a Si dangling bond (backed by three N) near the interface of SiO2 on Si3N4, 6.8 Å into the amorphous Si3N4 from interface 1 by TASK (remark: one site in one model; shallow levels aren't counted; a lower state of another sort isn't counted) -> stable defect charge at EF − EV = 0, with EV that of a-Si3N4 1 e, most stable charge state when EF lies at the CBM of a-Si3N4 -1 e
NbH3Cp adsorbed on Si-terminated NbSi2(10-12) by optB88-vdW//rev-vdW-DF2 (remark: the same calculation in rev-vdW-DF2 missed its lab check; the surface itself rearranges) -> ΔEf (vs. Nb(s), CH4(g), H2(g)) 2.86 eV